DFT results

When monoclinic (P21/c) HfO2 with Ti on 6.25% of the cation sites (clamped to the polar phase's (111) plane at -3% biaxial strain, in its own lowest orientation, one quasi-random Hf30Ti2O64 cell) is calculated with r²SCAN+rVV10 (remark: the monoclinic phase is strongly distorted), the V per cation is 33.54 Å3 and the half the trace of the in-plane stress tensor (tensile positive) is -6.8 GPa.
When Pca2₁ Hf0.5Zr0.5O2 with 6.25% Ce on the cation sites ((001) film, +1% biaxial strain, Hf15Zr15Ce2O64 SQS cell, homogeneous polarization switching via Pbcm with O crossing the cation planes) is calculated with r²SCAN+rVV10, the V/N_cation at the transition state is 33.44 Å3 and the calculated bandgap energy (at the transition state) is 2.2 eV.
We ran r²SCAN+rVV10 on tetragonal P42/nmc ZrO2 with Lu and Ta substituting 6.25% and 6.25% of the cations, respectively (unstressed, disorder represented by a single Zr28Lu2Ta2O64 quasirandom cell) and found that its V per cation is 33.65 Å3.
When o-ZrO2 (Pca21) with Ge on 12.5% of cation sites in a clustered arrangement (stress-free Zr28Ge4O64 supercell, lowest-barrier unconstrained polarization reversal pathway found in 32 f.u.) is calculated with r²SCAN+rVV10, the V/N_cation at the transition state is 33.52 Å3 and the calculated bandgap energy (at the transition state) is 4.2 eV.
When polar orthorhombic ZrO2 (space group Pca2₁) ((001) film, biaxial in-plane strain of 0%) is calculated with r²SCAN+rVV10, the V per cation is 33.90 Å3, the mean anion polar displacement (fluorite reference) is 0.288 Å and the half the trace of the in-plane stress tensor (tensile positive) is 0.0 GPa.
When Ti-doped antipolar orthorhombic Pbca Hf0.5Zr0.5O2 with 6.25% of the cation sites occupied by Ti (in-plane cell vectors of the polar phase's (001) plane scaled by +2% biaxial strain, own orientation of lowest energy, one special quasi-random Hf15Zr15Ti2O64 cell) is calculated with r²SCAN+rVV10, the V per cation is 33.63 Å3 and the half the trace of the in-plane stress tensor (tensile positive) is 7.8 GPa.
When orthorhombic Pca2_1 HfO2 with La and Al on 3.12% and 3.12% of the cation sites and compensating V_O on 1.56% of the O sites (zero stress, one Hf30LaAlO63 SQS supercell, coherent switching path through the t-phase) is calculated with r²SCAN+rVV10 (remark: the tetragonal structure is distorted), the V/N_cation at the transition state is 33.39 Å3 and the calculated bandgap energy (at the transition state) is 4.3 eV.
We ran r²SCAN+rVV10 on B-La co-doped wurtzite AlN with 8.33% B and 8.33% La on the cation sites (unstressed, disorder represented by a single Al40B4La4N48 quasirandom cell) and found that its V per cation is 21.61 Å3, its unit-cell c/a ratio is 1.573 and its mean u parameter is 0.3813.